La6AuGe2 (space group Immm) by DFT-r2SCAN => net spin magnetic moment including spin–orbit interaction 0.35 μB per formula unit
tetragonal Ru3 Sc1 Ti2 (space group P4/mmm), 99Ru Mössbauer spectrum by DFT-r2SCAN => mean IS (vs. metallic Ru) -0.01 mm/s
monoclinic Li2 Np1 Pa1 S4 (space group P2/m) by DFT-r2SCAN => calculated E_g 0.00 eV
monoclinic Gd1 N3 O9 (space group P21/c) by r2SCAN+rVV10 => B/G 1.93, longitudinal elastic wave velocity (v_l) 3.58 km s⁻¹, speed of sound (transverse waves) 1.98 km s⁻¹, Debye sound velocity v_D 2.21 km s⁻¹, Debye temperature θ_D 284 K, κ_L,min 0.78 W/(m K)
Ni2FeSe3 (space group P21/m) by r2SCAN+rVV10 => Bader volume averaged over Ni sites 11.5 Å3, Bader volume averaged over Fe sites 10.6 Å3, Bader volume averaged over Se sites 24.6 Å3
orthorhombic Ni1 Zr2 (space group Pnma) by DFT-r2SCAN => zirconium 4d occupation number per atom 3.1, normalized first moment of the occupied Zr 4d projected density of states about E_F -1.98 eV, nickel 3d occupation number per atom 8.7, normalized first moment of the occupied Ni 3d projected density of states about E_F -2.62 eV
triclinic ReH7C2O5 (space group P-1) by r2SCAN+rVV10 => B/G 1.85, longitudinal elastic wave velocity (v_l) 3.02 km s⁻¹, speed of sound (transverse waves) 1.69 km s⁻¹, Debye sound velocity v_D 1.88 km s⁻¹, Debye temperature θ_D 271 K, κ_L,min 0.83 W/(m K)
monoclinic Au6 Ba2 Bi1 Cu1 (space group C2/m) by DFT-r2SCAN => average volume per atom 25.9 Å^3/atom
tetragonal Bi1 In8 Mg2 (space group P4/mmm) by DFT-r2SCAN (remark: metallic, and in good metals electrons carry most of the heat) => B/G 5.64, longitudinal elastic wave velocity (v_l) 2.79 km s⁻¹, speed of sound (transverse waves) 1.06 km s⁻¹, Debye sound velocity v_D 1.20 km s⁻¹, Debye temperature θ_D 120 K, κ_L,min 0.31 W/(m K)
monoclinic Cs1 La1 O3 Pd1 (space group C2/m) by DFT-r2SCAN => formation enthalpy -2.16 eV/atom
orthorhombic B4 Mn3 (space group Immm) by DFT-r2SCAN => ω_p 3.88 eV, rms Fermi velocity ⟨v_F²⟩^(1/2) 4.29 ×10⁵ m/s, figure of merit ρ_0λ 14.7 ×10⁻¹⁶ Ω m², minimum unscreened plasma frequency 3.07 eV, largest principal plasma frequency 4.33 eV, ρλ product along the best axis 12.0 ×10⁻¹⁶ Ω m²
Y3Pd3Ga (space group C2/m) by DFT-r2SCAN => L* (CIELAB colour) 77, CIE a* 2, b* 10, chroma (C*_ab) 10
tetragonal Hf4 Mg1 Pd15 (space group P4/mmm) by DFT-r2SCAN => unscreened Drude plasma frequency ħω_p 3.35 eV, minimum Drude plasma frequency over polarization directions 2.96 eV, energy of the lowest plasmon mode 9.61 eV, solar absorptance α_s (opaque) 47 %, visible light transmission (VLT) through a 10 nm film 10 %, hyperbolic bandwidth 0.00 eV
tetragonal Al1 Ga1 Sr1 Te4 (space group P4/nbm) by r2SCAN+SOC => magnitude of the valence-band spin splitting 0.00 meV, valence-band linear Rashba/Dresselhaus spin-splitting coefficient 0.00 eV Å, spin-orbit-induced spin splitting in the conduction band 0.00 meV, spin-splitting parameter α of the conduction band 0.00 eV Å
hexagonal Nb6 Sc1 Sn6 (space group P6/mmm) by DFT-r2SCAN => real permittivity ε′ at 633 nm 1.4, imaginary part of the dielectric function at 633 nm 19
orthorhombic F5 Rb1 Se1 (space group Pnma) by DFT-r2SCAN => formation enthalpy -2.25 eV/atom
YbRu2Al10 (space group Cmcm) by DFT-r2SCAN => EFG tensor eigenvalue V_zz for Ru 2.89 ×10²¹ V/m², Ru quadrupolar asymmetry parameter η_Q 0.47, size of the Ru NMR quadrupolar coupling C_Q 32.1 MHz, highest Ru NQR frequency 9.26 MHz
orthorhombic Ir2 Ni5 Zn1 (space group Fmm2) by DFT-r2SCAN => shortest Ni–Zn distance 2.52 Å, shortest Ni–Ir distance 2.53 Å, Ni–Ni nearest-neighbor distance 2.53 Å
enargite-type Cu3SbS4 by DFT-r2SCAN => 44 component of the elastic stiffness tensor in Voigt notation 26.1 GPa, 55 component of the elastic stiffness tensor in Voigt notation 26.2 GPa, 66 component of the elastic stiffness tensor in Voigt notation 29.3 GPa
orthorhombic As1 Mn2 P1 (space group Pmma) by DFT-r2SCAN => shortest Mn–As distance 2.53 Å, shortest Mn–P distance 2.53 Å
monoclinic Li1 Mo4 Nd2 O16 Tl1 (space group C2/c) by DFT-r2SCAN (remark: 4f levels left out) => dE_g/dP -171 meV/GPa, calculated change in band gap per unit volumetric strain 8.00 eV, calculated volume deformation potential of the minimum direct band gap 7.42 eV, bulk modulus −V(∂P/∂V) 46.8 GPa
orthorhombic In4 Ir1 Pd1 Sc2 (space group Amm2) by DFT-r2SCAN => ε_2 at 0.5 eV excluding the intraband (Drude) term 53, ε_2 at 0.75 eV excluding the intraband (Drude) term 42, ε_2 at 1 eV excluding the intraband (Drude) term 31, ε_2 at 1.25 eV excluding the intraband (Drude) term 28, ε_2 at 1.5 eV excluding the intraband (Drude) term 23, ε_2 at 2 eV excluding the intraband (Drude) term 18
tetragonal Mg1 Ni9 Ta2 (space group P4/mmm) by DFT-r2SCAN => average interband ε₂ between 800 and 2500 nm 35
monoclinic La1 O8 P2 V1 (space group C2/m) by DFT-HSE06 => maximum magnitude of the atomic-sphere moment μ(V) 1.54 μ_B